When TiTaMo2O6 [R3, #146] (at the lattice parameters of TiVMo2O6) is calculated with r²SCAN, the nearest-neighbor distance averaged over all atoms is 2.011 Å and the average Ta-site bond length (6 nearest neighbors) is 2.095 Å.
When PdPt2Sb2 [R-3m, #166] ([1-100] axis strained by +2%, remaining dimensions unchanged) is calculated with r²SCAN, the nearest-neighbor distance averaged over all atoms is 2.664 Å, the shortest Pd nearest-neighbour distance is 2.791 Å and the maximum first-shell bond length around palladium is 2.844 Å.
When RuPt [P4/mmm, #123] (shear strain of +3.6% between the [100] and [001] directions) is calculated with r²SCAN, the nearest-neighbor distance averaged over all atoms is 2.701 Å, the shortest Pt nearest-neighbour distance is 2.701 Å and the maximum first-shell bond length around platinum is 2.771 Å.
We ran r²SCAN on ZrWIr6 [P4/mmm] (on the lattice of TaWIr6) and found that its nearest-neighbor distance averaged over all atoms is 2.702 Å and its average Zr-site bond length (12 nearest neighbors) is 2.774 Å.
We ran r²SCAN on Ti4MoWAl6 [C2/m, #12] ([010] axis strained by +1.6%, remaining dimensions unchanged) and found that its nearest-neighbor distance averaged over all atoms is 2.699 Å, its shortest W nearest-neighbour distance is 2.688 Å and its maximum first-shell bond length around tungsten is 2.944 Å.
When PbMoF6 [R-3m] (on the lattice of BaMoF6) is calculated with GGA-PBEsol, the nearest-neighbor distance averaged over all atoms is 2.043 Å and the average Pb-site bond length (6 nearest neighbors) is 2.540 Å.
When W2TiMoTe8 [P-6m2, #187] ([11-20] axis strained by +1.5%, remaining dimensions unchanged) is calculated with r2SCAN+rVV10, the nearest-neighbor distance averaged over all atoms is 2.736 Å, the shortest Te nearest-neighbour distance is 2.729 Å and the maximum first-shell bond length around tellurium is 2.756 Å.
When Hf2WPd [P4/mmm] (+4.5% uniaxial strain along [110], other dimensions held) is calculated with r²SCAN, the nearest-neighbor distance averaged over all atoms is 2.851 Å, the shortest Hf nearest-neighbour distance is 2.835 Å and the maximum first-shell bond length around hafnium is 3.411 Å.
We ran r²SCAN on Ti4Al [I4/m, #87] (at the lattice parameters of Zr4Al) and found that its nearest-neighbor distance averaged over all atoms is 3.033 Å and its average Ti-site bond length (12 nearest neighbors) is 3.132 Å.
We ran r²SCAN on CoTaO3 [R-3, #148] (at the lattice parameters of CoVO3) and found that its nearest-neighbor distance averaged over all atoms is 1.939 Å and its average Ta-site bond length (6 nearest neighbors) is 1.987 Å.
We ran r2SCAN+D3(BJ) on Pb2TiS3Se3 [P3m1, #156] (at the lattice parameters of Sn2TiS3Se3) and found that its nearest-neighbor distance averaged over all atoms is 2.623 Å and its average Pb-site bond length (6 nearest neighbors) is 2.700 Å.
We ran r²SCAN on ZnPbAs2 [R3m, #160] (at the lattice parameters of ZnSnAs2) and found that its nearest-neighbor distance averaged over all atoms is 2.502 Å and its average Pb-site bond length (4 nearest neighbors) is 2.688 Å.
We ran r²SCAN on Pt5Mg [P4/mmm] (on the lattice of Pt5Ag) and found that its nearest-neighbor distance averaged over all atoms is 2.781 Å and its average Mg-site bond length (12 nearest neighbors) is 2.783 Å.
We ran GGA-PBEsol on ZrF4 (zirconium tetrafluoride) [Fddd, #70] (at the lattice parameters of PtF4) and found that its nearest-neighbor distance averaged over all atoms is 2.085 Å and its average Zr-site bond length (6 nearest neighbors) is 2.127 Å.
When wurtzite zinc sulfide [P6_3mc, #186] ([11-20] axis strained by +2.4%, remaining dimensions unchanged) is calculated with r²SCAN, the nearest-neighbor distance averaged over all atoms is 2.348 Å, the shortest S nearest-neighbour distance is 2.348 Å and the maximum first-shell bond length around sulfur is 2.357 Å.
We ran r²SCAN on B3GaAs4 [P3m1, #156] (at the lattice parameters of B3GaP4) and found that its nearest-neighbor distance averaged over all atoms is 2.028 Å and its average distance from the As site to its first coordination shell is 2.019 Å.
We ran HSE on GaSb2O4Br [P4/mmm, #123] (at the lattice parameters of InSb2O4Br) and found that its nearest-neighbor distance averaged over all atoms is 2.321 Å and its average Ga-site bond length (8 nearest neighbors) is 2.239 Å.
We ran r²SCAN on LaNi2 [Fd-3m, #227] (at the lattice parameters of LaRh2) and found that its nearest-neighbor distance averaged over all atoms is 2.861 Å and its average Ni-site bond length (6 nearest neighbors) is 2.705 Å.
We ran GGA-PBEsol on CdHgS2 [P3m1, #156] (+2.4% (0001) biaxial strain, out-of-plane dimension fixed) and found that its nearest-neighbor distance averaged over all atoms is 2.576 Å, its shortest S nearest-neighbour distance is 2.572 Å and its maximum first-shell bond length around sulfur is 2.590 Å.
When CsMgZn3As3 [Pmm2, #25] (at the lattice parameters of CsCdZn3As3) is calculated with r²SCAN, the nearest-neighbor distance averaged over all atoms is 2.701 Å and the average Mg-site bond length (9 nearest neighbors) is 2.873 Å.
We ran HSE on RbGaGe [P6_3/mmc, #194] (at the lattice parameters of KGaGe) and found that its nearest-neighbor distance averaged over all atoms is 2.860 Å and its average Rb-site bond length (12 nearest neighbors) is 3.684 Å.
We ran r²SCAN on LiTaPtHg [F-43m, #216] (at the lattice parameters of LiTaPtZn) and found that its nearest-neighbor distance averaged over all atoms is 2.658 Å and its average Hg-site bond length (8 nearest neighbors) is 2.658 Å.
We ran r²SCAN on InN (indium nitride) [F-43m, #216] ([111] axis strained by +2.4%, remaining dimensions unchanged) and found that its nearest-neighbor distance averaged over all atoms is 2.181 Å, its shortest In nearest-neighbour distance is 2.181 Å and its maximum first-shell bond length around indium is 2.195 Å.
We ran HSE on RbInF2Cl2 [P4/mmm, #123] (at the lattice parameters of CsInF2Cl2) and found that its nearest-neighbor distance averaged over all atoms is 2.475 Å and its average Rb-site bond length (8 nearest neighbors) is 3.497 Å.
We ran GGA-PBEsol on LuSbO4 [P2/c, #13] (at the lattice parameters of LuBiO4) and found that its nearest-neighbor distance averaged over all atoms is 2.006 Å and its average Sb-site bond length (4 nearest neighbors) is 1.949 Å.
When TiSnPtS6 [P3m1, #156] (shear strain of +1.8% between the [1-100] and [11-20] directions) is calculated with r2SCAN+D3(BJ), the nearest-neighbor distance averaged over all atoms is 2.448 Å, the shortest S nearest-neighbour distance is 2.380 Å and the maximum first-shell bond length around sulfur is 2.548 Å.
We ran HSE on Zn5NiO6 [C2/m] (+3% shear strain between [100] and [010]) and found that its nearest-neighbor distance averaged over all atoms is 2.105 Å, its shortest O nearest-neighbour distance is 2.099 Å and its maximum first-shell bond length around oxygen is 2.178 Å.
We ran r2SCAN+D3(BJ) on Cd3InAlS6 [R3m] (on the lattice of Zn3InAlS6) and found that its nearest-neighbor distance averaged over all atoms is 2.380 Å and its average Cd-site bond length (4 nearest neighbors) is 2.403 Å.
We ran HSE on SrMgS2O8 [P-3m1, #164] (at the lattice parameters of CaMgS2O8) and found that its nearest-neighbor distance averaged over all atoms is 1.596 Å and its average Sr-site bond length (6 nearest neighbors) is 2.581 Å.
We ran r²SCAN on Mg2RuGa3 [R-3m] (-3% biaxial strain in the (0001) plane, other dimensions held) and found that its nearest-neighbor distance averaged over all atoms is 2.662 Å, its shortest Ga nearest-neighbour distance is 2.537 Å and its maximum first-shell bond length around gallium is 3.016 Å.
We ran r²SCAN on Cs2Rb2BeAsP [R3m, #160] (+2.25% (0001) biaxial strain, out-of-plane dimension fixed) and found that its nearest-neighbor distance averaged over all atoms is 2.957 Å, its shortest P nearest-neighbour distance is 1.989 Å and its maximum first-shell bond length around phosphorus is 1.989 Å.
When Pd2CuSn4 [R-3m, #166] (shear strain of +3.6% between the [0001] and [1-100] directions) is calculated with r²SCAN, the nearest-neighbor distance averaged over all atoms is 2.661 Å, the shortest Pd nearest-neighbour distance is 2.595 Å and the maximum first-shell bond length around palladium is 2.860 Å.